clean (0001) facet of Ru, MoCl5 adsorbed on a full inhibitor layer of (dimethylamino)trimethylsilane (bound by SiMe3(NMe2) → SiC5H14N* + ½ H2; 1.9 per nm²), 1.57 nm² cell; optB88-vdW//r2SCAN+rVV10 (remark: not checked against measurements; the inhibitors move aside, over an unknown barrier); molecular adsorption energy (negative if bound) -4.55 eV
Al in place of Co at the Σ3 (112)[1-10] symmetric tilt boundary of CaF2-structure CoSi2, one solute atom per 1.04 nm²; r2SCAN meta-GGA (remark: not checked against measurements; the fracture surfaces are metastable; the host has moments that may be an artifact); Rice-Wang change in the work of separation per solute atom (negative if embrittling) (solute at its most stable site on either fracture surface) -2.13 eV; change in the work of separation per area (solute at its most stable site on either fracture surface) -0.33 J/m²; free-surface segregation energy from a substitutional site in bulk CoSi2 (negative if bound) (solute at its most stable site on either fracture surface) -2.72 eV
amorphous phase of HfSiO4, reaction Hf-O + H2 → Hf-H + H-O of one molecule with one Hf-O bond, mean over 3 typical bonds; r2SCAN+rVV10 (remark: this method missed its lab check on reaction energies; a learned potential made the glass; the search is unsure in glasses with a metal; at some sites the attacked bond doesn't fully break); reaction energy (from the free gas and the empty glass, negative if favourable) 1.34 eV
MoPt2-type VNi2; DFT (PBEsol) (remark: not checked against measurements); Fermi surface area summed over both spins 45.7 Å⁻²; mean Fermi velocity 3.97 ×10⁵ m/s; density of states at the Fermi level 0.856 states/(eV atom)
InGaZnO4 (amorphous), O atom (bonded to 3 In and 1 Zn; 2.65 Å from the defect) at an O vacancy holding one H (charge +1; as H on metal; the missing O was bonded to 3 In and 1 Ga; nearest metals In at 2.1 Å, In at 2.2 Å, Ga at 2.3 Å, In at 2.3 Å and Ga at 3.3 Å); r2SCAN meta-GGA (remark: not checked against measurements; a learned potential made the glass; without the cell's charged background, about 0.2 eV higher per unit of positive charge; with the core hole its sign may differ); initial-state O 1s binding-energy shift (relative to its element's mean in the defect-free film) -0.25 eV; initial-state O 1s binding-energy shift (relative to the same atom without the defect) 0.26 eV
rutile-phase TiO2 containing 2 Al in place of Ti and 1 vacant O site per 16 formula units, lowest arrangement found, (101) film strained 50% of the way to the lattice of IrO2, space group Cm, the ideal rutile cell's axes, single domain at 0 K and fixed strain; r2SCAN+rVV10 with PBEsol's Born charges and ε∞ (remark: this method missed its lab check; the rutile cell can't hold a distortion that may lower it; a very soft mode makes the permittivity uncertain normal to the film; functionals give different space groups; for one orientation of the dopants; the cell is polar, so this may be a frozen ferroelectric's response; undoped rutile TiO2 comes out much too soft); lowest principal static permittivity 61.8; middle principal static permittivity 117; highest principal static permittivity 710
molybdenum silicide (MoSi2) [I4/mmm], substrate-free layer, 2.96 nm thick, parallel to the (101) plane, 30 atomic layers, both faces Si-terminated and cut 0.99 Å above the next Mo layer, 300 K, current along [010]; PBEsol on rescaled r2SCAN geometries (remark: not checked against measurements); ballistic conductance per width (Fermi level shifted by -0.2 eV) 11.8 G₀/nm; ballistic conductance per width (Fermi level shifted by -0.1 eV) 10.4 G₀/nm; ballistic conductance per width (Fermi level shifted by +0.1 eV) 9.07 G₀/nm; ballistic conductance per width (Fermi level shifted by +0.2 eV) 7.20 G₀/nm
interstitial C near SiO2 on the (0001) and (000-1) faces of 4H-SiC, 6.1 Å into the 4H-SiC from interface 2, the C face, (000-1), of 4H-SiC against SiO2, bonded to 1 C + 2 Si at charge +2, bonded to 4 Si at charge -2; HSE06 hybrid DFT (remark: one site in one model; this method missed its lab check); transition level above valence band of 4H-SiC (+1/0) 1.52 eV; transition level below conduction band of 4H-SiC (+1/0) 1.61 eV; transition level above valence band of amorphous SiO2 (+1/0) 3.97 eV; transition level below conduction band of amorphous SiO2 (+1/0) 3.50 eV
Y- and F-doped o-Hf0.5Zr0.5O2 (Pca2₁), Y on 6.25% of cation sites and F on 3.12% of anion sites, stress-free, one quasi-random Hf15Zr15Y2O62F2 cell, single domain, axis 1 the long one and 3 along the polarization as counted from fluorite; DFT-LDA (remark: not checked against measurements); elastic constant C44 89 GPa; elastic constant C55 93 GPa; elastic constant C66 129 GPa
pair of neutral Ca and Co atoms in vacuum, lowest electronic state found, relative to the separate atoms; scalar-relativistic LDA (remark: not checked against measurements); interaction energy (1.1 Å apart) 31.31 eV; interaction energy (1.2 Å apart) 16.85 eV; interaction energy (1.3 Å apart) 8.015 eV; interaction energy (1.4 Å apart) 2.858 eV; interaction energy (1.5 Å apart) 0.036 eV; interaction energy (1.6 Å apart) -1.361 eV
pair of neutral Cr and Zr atoms in vacuum, lowest electronic state found; scalar-relativistic r2SCAN; highest occupied orbital energy (0.6 Å apart) -3.05 eV; highest occupied orbital energy (0.7 Å apart) -2.75 eV; highest occupied orbital energy (0.8 Å apart) -2.80 eV; highest occupied orbital energy (0.9 Å apart) -4.36 eV; highest occupied orbital energy (1 Å apart) -5.26 eV; highest occupied orbital energy (1.1 Å apart) -3.97 eV
gas-phase protonolysis TS for AlF3 + HCOOH → Al(HCOO)F2 + HF, singlet path; ωB97X-D3(BJ); Al-F distance (breaking bond) 2.00 Å; Al-F Mayer bond order (breaking bond) 0.41; H-O distance (breaking bond) 1.72 Å; H-O Mayer bond order (breaking bond) 0.05; Al-O distance (forming bond) 1.86 Å; Al-O Mayer bond order (forming bond) 1.04
polar orthorhombic (Pca21) Hf0.5Zr0.5O2 with Al on 6.25% of the cation sites and compensating vacancies on 1.56% of the O sites, clamped to the polar phase's (111) plane at +1% biaxial strain, in its own lowest orientation, one quasi-random Hf15Zr15Al2O63 cell; DFT-LDA (remark: not checked against measurements); energy relative to the polar Pca21 film 0.0 meV per formula unit
gas-phase dissociative ionization e⁻ + B(CH2tBu)Cl2 → BCl2 + CH2tBu⁺ (rearranged) + 2 e⁻; r2SCAN-D4//ωB97X-D3(BJ) (remark: not checked against measurements); thermochemical threshold energy at 0 K 10.48 eV
gas-phase reaction cyclo[C(CH2CH3)CH2CH2CH2CH] → cyclo[C(CH2CH3)CHCH2CHCH] + H2; ωB97M(2)//PBE0-D3(BJ) (remark: the same calculation in ωB97M-V missed its lab check on main-group barriers); activation enthalpy at 298 K (one step) 249.3 kJ/mol
Cl substituting for Ru at the Σ7 (321)[-111] symmetric tilt grain boundary in CsCl-type RuAl, substituting for Ru 0.8 Å from the boundary plane, one solute atom per 1.00 nm²; r2SCAN meta-GGA (remark: not checked against measurements); segregation energy from a substitutional site in bulk RuAl (negative if bound) -1.37 eV